Simulation summary

DFT-HSE06 run on Fe4NiAl3 (space group Cmmm) finished: density of states within about 0.4 eV of the Fermi energy = 0.301 states/eV per atom, degree of spin polarisation around EF = -15.61 %, maximum site-projected spin moment = 2.688 μ_B
DFT-HSE06 run on Si2C (space group I41/amd) finished: density of states within about 0.4 eV of the Fermi energy = 0.091 states/eV per atom
DFT-PBEsol run on ZrNbMo (space group Imma), neutral Nb-on-Zr antisite, 36-atom cell finished: density of states within about 0.4 eV of the Fermi energy = 0.991 states/eV per atom
DFT (LDA) run on Zr6C3O2 (space group C2/m), neutral O vacancy, 33-atom cell finished: density of states within about 0.4 eV of the Fermi energy = 0.336 states/eV per atom
vdW-DF3-opt1 run on Y5Ru2Au (space group Fmmm, no. 69) finished: density of states within about 0.4 eV of the Fermi energy = 0.802 states/eV per atom
r2SCAN+rVV10 run on Sc4Ga3Ge (space group Pmm2, no. 25), neutral missing Sc atom (next to 6 Ga and 1 Ge), simulation box of 32 atoms finished: density of states within about 0.4 eV of the Fermi energy = 0.665 states/eV per atom
TM run on L12 NbRu3 (space group Pm-3m, no. 221) finished: density of states within about 0.4 eV of the Fermi energy = 1.108 states/eV per atom
HSE06+D3(BJ) run on Zr2Ti2Se5Te3 (space group P1, no. 1), Bi at the Te position (site 2 of 3), 1 out of 9 finished: density of states within about 0.4 eV of the Fermi energy = 0.280 states/eV per atom
WC run on SrMg4Y3 (space group P4/mmm, no. 123), Ag at the Mg position, 1 out of 16 finished: density of states within about 0.4 eV of the Fermi energy = 1.009 states/eV per atom
DFT-r2SCAN run on Hf2ZrNbN4 (space group P4/mmm) finished: density of states within about 0.4 eV of the Fermi energy = 0.381 states/eV per atom
DFT-r2SCAN run on NiAgCu2 (space group P4/mmm, no. 123) finished: density of states within about 0.4 eV of the Fermi energy = 0.663 states/eV per atom
DFT-PBEsol run on Y3Ag2Al7 (space group C2/m), Zn substituting for Al (6-fold site), 1 in 21 finished: density of states within about 0.4 eV of the Fermi energy = 0.399 states/eV per atom
DFT-PBEsol run on double perovskite Ba2CaReO6 (space group I4/m, no. 87), Ta at the Re position, 1 out of 4 finished: density of states within about 0.4 eV of the Fermi energy = 0.340 states/eV per atom
r2SCAN+SOC run on Ca3AuAl3Ge2 (space group P31m, no. 157), Pb at the Al position, 1 out of 9 finished: density of states within about 0.4 eV of the Fermi energy = 0.209 states/eV per atom
AM05 run on Au3SnBi2 (space group Fmmm, no. 69) finished: density of states within about 0.4 eV of the Fermi energy = 0.452 states/eV per atom
r2SCAN+rVV10 run on Y8Sb3Te4S (space group R-3m, no. 166), Sn at the Sb position, 1 out of 6 finished: density of states within about 0.4 eV of the Fermi energy = 0.396 states/eV per atom
v2-sregTM run on Fe3Ge (space group Fm-3m, no. 225), Pt at the Ge position, 1 out of 8 finished: density of states within about 0.4 eV of the Fermi energy = 0.879 states/eV per atom, degree of spin polarisation around EF = -39.93 %, maximum site-projected spin moment = 2.529 μ_B
rVV10 run on MoAl5 (space group P6322), Mn substituting for Mo, 1 in 6 finished: density of states within about 0.4 eV of the Fermi energy = 0.226 states/eV per atom
DFT-PBEsol run on Ir5Rh (space group Amm2, no. 38), Pd at the Rh position, 1 out of 6 finished: density of states within about 0.4 eV of the Fermi energy = 1.243 states/eV per atom
DFT-PBEsol run on rock-salt TiC (space group Fm-3m, no. 225) finished: density of states within about 0.4 eV of the Fermi energy = 0.160 states/eV per atom, arithmetic mean of the Voigt and Reuss shear moduli = 190.3 GPa, VRH Young's modulus = 461.3 GPa, single-crystal elastic constant C11 = 551.9 GPa, single-crystal elastic constant C12 = 124.1 GPa, single-crystal elastic constant C44 = 176.1 GPa; vs measured: shear modulus = 186 GPa (single crystal, 298 K, carbon-deficient, C/Ti 0.91), Young's modulus = 430 GPa (298 K), C11 = 500 GPa (NaCl structure), C12 = 110 GPa (single crystal), C44 = 175 GPa (NaCl structure)
r2SCAN+SOC run on infinite-layer SrCuO2 (space group P4/mmm, no. 123), Sn at the Cu position, 1 out of 8 finished: density of states within about 0.4 eV of the Fermi energy = 0.122 states/eV per atom
DFT-r2SCAN run on Pd9CuBi2 (space group P4/mmm, no. 123) finished: density of states within about 0.4 eV of the Fermi energy = 0.631 states/eV per atom
DFT-r2SCAN run on W6PdIr (space group Pm-3, no. 200) finished: density of states within about 0.4 eV of the Fermi energy = 0.922 states/eV per atom, arithmetic mean of the Voigt and Reuss shear moduli = 84.15 GPa, VRH Young's modulus = 231.7 GPa, enthalpy of mixing ΔH_mix from the Pm-3n end members W3Ir and W3Pd = 5.815 meV atom⁻¹, Poisson's ratio (Voigt–Reuss–Hill average) = 0.377, vL (polycrystal) = 4.785 km s⁻¹
DFT-HSE06 run on Ca2MgNi2 (space group C2/m, no. 12), Zn at the Mg position, 1 out of 7 finished: density of states within about 0.4 eV of the Fermi energy = 0.342 states/eV per atom